Computed values

## Ca2MgBiAs in Cmc21, orthorhombic
r2SCAN meta-GGA results
volume: 27.9 Å³/atom

## In2GaN3 in P-3m1, trigonal, (0001) in-plane biaxial strain of +2%
PET-OMat-S+D3(BJ) (machine-learned potential) results
volume: 12.0 Å³/atom